DFT results

With the Boltzmann equation for a metal (r²SCAN, scaled by Ziman's formula, with PBEsol's spin-orbit correction), we obtain for RhHfGe (P-62m) a phonon-limited resistivity at 77 K from the Ziman formula (r2SCAN, including any spin-orbit correction) of 20.98 uOhm cm.
Calculations on Zn6Au4Sr (P-6m2) with the Boltzmann equation for a metal (r²SCAN, scaled by Ziman's formula, with PBEsol's spin-orbit correction) yield a phonon-limited resistivity at 77 K from the Ziman formula (r2SCAN, including any spin-orbit correction) of 5.08 uOhm cm.
With the Boltzmann equation for a metal (r²SCAN, scaled by Ziman's formula, with PBEsol's spin-orbit correction), we obtain for Bi3Sc4Te (Cmmm) a phonon-limited resistivity at 77 K from the Ziman formula (r2SCAN, including any spin-orbit correction) of 4.15 uOhm cm.
Calculations on NbHf2C3 (Immm) (spin-orbit: if heavy) with the Boltzmann equation for a metal (r²SCAN, scaled by Ziman's formula, with PBEsol's spin-orbit correction) yield a phonon-limited resistivity at 77 K from the Ziman formula (r2SCAN, including any spin-orbit correction) of 2.14 uOhm cm.